{"formula": "Mg3V2O8 (magnesium orthovanadate)", "sg": "R-3m", "case": "P_O (3-fold site), sublattice concentration 1/32", "xc": "DFT-r2SCAN", "net μ_spin per cell [μ_B]": 1, "maximum local spin moment [μ_B]": 0.333}
{"formula": "L12 Pd3V", "case": "Lu_V, sublattice concentration 1/8", "xc": "SevenNet-0 (machine-learned potential)", "ΔE_sub [eV]": -2.93}
{"formula": "Nb2Ta", "sg": "I4/mmm", "case": "(001) facet, film thickness 4.9 Å", "xc": "r2SCAN+SOC", "surface formation energy [J m⁻²]": 2.37}
{"formula": "Fe2RuOsP4", "sg": "Pm", "xc": "DFT-PBEsol", "enthalpy of formation [eV per atom]": -0.62}
{"formula": "Al2CuCoRu2", "sg": "P4/mmm", "case": "(110) facet, film thickness 6.1 Å", "xc": "DFT-HSE06", "remark": "doubtful", "magnetic moment per atom [μB/atom]": 0.64}
{"formula": "Pt7Co", "sg": "Fm-3m", "case": "Cu_Co, sublattice concentration 1/4", "xc": "DFT-HSE06", "density of states N(E) averaged over approximately E_F ± 0.4 eV [states/eV per atom]": 0.612, "electron spin polarization in an energy window around E_F [%]": -25.61, "maximum local spin moment [μ_B]": 2.537}
{"formula": "ZrSiC2", "sg": "P3m1", "case": "neutral V_C (site 6 of 8), 48-site supercell", "xc": "DFT-PBEsol", "greatest distance moved by any host atom [Å]": 0.216}
{"formula": "Pt12Si3Ge", "sg": "P-42m", "xc": "MS-B86bl", "remark": "doubtful: it includes the strain energy of another functional's geometry", "alloy formation enthalpy from the I4/mcm parent compounds Pt3Ge and Pt3Si [meV atom⁻¹]": 2.793}